DFT results

r2SCAN ΔSCF on r2SCAN+rVV10 geometries run on bare (110)-oriented molybdenum surface, surface Mo atom (bonded to 10 Mo, and to 2 C of the adsorbate; level with the adsorbate-free surface's top heavy atom; one of 2 alike) beside intact adsorbed MgCp2, areal coverage of 0.89 per square nanometer (remark: its lab check passed, but had no case like this; partly dissociated, with a bond stretched by over 18%) finished: Mo 3d5/2 core-level binding energy (CLBE, Fermi-level reference, aligned to one measured peak) = 227.62 eV, Mo 3d5/2 BE shift from the substrate signal = -0.27 eV, initial-state contribution to the Mo 3d5/2 core-level shift relative to the substrate peak = -0.24 eV, final-state contribution to the Mo 3d5/2 core-level shift relative to the substrate peak = -0.03 eV